Simulation summary

When monoclinic PbY$_{4}$Ge$_{7}$ [Cm] is calculated with DFT (PBEsol), the E$_{form}$ is -0.6 eV atom⁻¹.
When rhombohedral OsNaF$_{6}$ [R$\bar{3}$m] is calculated with DFT-LDA, the E$_{form}$ is -2.2 eV atom⁻¹.
We ran DFT (PBEsol) on Mn4Pt4BiSb3 [P-43m] and found that its E$_{form}$ is -0.2 eV atom⁻¹.
We ran vdW-DF-cx on tetragonal Y$_{2}$MgGeN$_{4}$ [I$\bar{4}$2m] and found that its E$_{form}$ is -1.2 eV atom⁻¹.
When tetragonal CuZr$_{2}$Y [P4mm] is calculated with DFT (r2SCAN), the E$_{form}$ is -0.1 eV atom⁻¹.
When monoclinic AgAuRb$_{2}$Te$_{2}$ [C2/m] is calculated with PET-OMAD-S (machine-learned potential), the E$_{form}$ is -0.6 eV atom⁻¹.
We ran DFT-LDA on trigonal Ru$_{3}$P$_{2}$ [P$\bar{3}$m1] (remark: doubtful: it includes the strain energy of another functional's geometry) and found that its E$_{form}$ is -0.5 eV atom⁻¹.
When La4Ga2SiGe5 [C2] is calculated with DFT (PBEsol), the E$_{form}$ is -0.8 eV atom⁻¹.
We ran DFT (r2SCAN) on tetragonal GaIrZr$_{4}$ [I422] and found that its E$_{form}$ is -0.6 eV atom⁻¹.
When hexagonal MoCaN$_{2}$ [P6$_{3}$/mmc] is calculated with DFT (PBEsol), the E$_{form}$ is -1.1 eV atom⁻¹.
We ran rMS-RPBEl on Be2Hg5Te7 [R3m] (remark: doubtful: it includes the strain energy of another functional's geometry) and found that its E$_{form}$ is -0.2 eV atom⁻¹.
We ran DFT (r2SCAN) on cubic Cu$_{4}$RhW [F$\bar{4}$3m] and found that its E$_{form}$ is 0.1 eV atom⁻¹.
We ran DFT (PBEsol) on hexagonal Nb$_{2}$Hf [P$\bar{6}$m2] and found that its E$_{form}$ is 0.2 eV atom⁻¹.
When Al2In2PAsSb2 [Fmm2] is calculated with MS2 (remark: doubtful: it includes the strain energy of another functional's geometry), the E$_{form}$ is -0.2 eV atom⁻¹.
We ran PET-OMAD-S+D3(BJ) (machine-learned potential) on rhombohedral AlSc$_{2}$Y$_{2}$N$_{5}$ [R3m] and found that its E$_{form}$ is -1.9 eV atom⁻¹.
When rhombohedral SnPbSSe [R3m] is calculated with SOGGA, the E$_{form}$ is -0.5 eV atom⁻¹.
When trigonal Sn$_{2}$HfS$_{4}$Se$_{2}$ [P$\bar{3}$m1] is calculated with BEEF-vdW, the E$_{form}$ is -0.8 eV atom⁻¹.
When hexagonal AlAgNiZr [P$\bar{6}$m2] is calculated with r²SCAN+rVV10, the E$_{form}$ is -0.3 eV atom⁻¹.
We ran DFT (r2SCAN) on orthorhombic NbTa$_{2}$AsB$_{2}$ [Amm2] and found that its E$_{form}$ is -0.1 eV atom⁻¹.
When WC-type VN is calculated with DFT (PBEsol), the E$_{form}$ is -1.4 eV atom⁻¹. In experiments on VN (Fm-3m), the formation enthalpy is -217 kJ/mol (298 K).
When Ba4AsTe2I [I4/mmm] is calculated with WC (remark: doubtful: it includes the strain energy of another functional's geometry), the E$_{form}$ is -1.7 eV atom⁻¹.
When monoclinic RbBr$_{2}$ [C2/m] is calculated with hybrid DFT (HSE06), the E$_{form}$ is -1.3 eV atom⁻¹.
When ScZrF6 [Fm-3m] is calculated with DFT-LDA, the E$_{form}$ is -3.9 eV atom⁻¹.
When monoclinic PtAlLa$_{2}$Ge$_{2}$ [Pc] is calculated with PET-OMAD-S (machine-learned potential), the E$_{form}$ is -0.9 eV atom⁻¹.
When tetragonal Au$_{4}$TeSe$_{5}$ [I4/m] is calculated with SevenNet-l3i5 (machine-learned potential), the E$_{form}$ is 0.0 eV atom⁻¹.
When trigonal AgGeBi [P3m1] is calculated with PET-OMat-S (machine-learned potential), the E$_{form}$ is 0.2 eV atom⁻¹.
We ran hybrid DFT (HSE06) on monoclinic Ag$_{2}$B$_{2}$TeSe$_{3}$ [C2] and found that its E$_{form}$ is -0.1 eV atom⁻¹.
We ran optB88-vdW on hexagonal Hf$_{3}$WTe$_{8}$ [P$\bar{6}$m2] and found that its E$_{form}$ is -0.6 eV atom⁻¹.
When tetragonal AgK$_{4}$RbO$_{2}$Te [P4/mmm] is calculated with DFT (r2SCAN), the E$_{form}$ is -1.1 eV atom⁻¹.
When In5P3As2 [Imm2] is calculated with PET-MAD-S 1.6+D3(BJ) (machine-learned potential), the E$_{form}$ is -0.4 eV atom⁻¹.
We ran DFT-LDA on orthorhombic ScCa$_{2}$C$_{3}$ [Immm] and found that its E$_{form}$ is 0.2 eV atom⁻¹.
We ran BLYP on tetragonal Zn$_{2}$CdMgO$_{4}$ [P$\bar{4}$2m] (remark: doubtful: it includes the strain energy of another functional's geometry) and found that its E$_{form}$ is -1.7 eV atom⁻¹.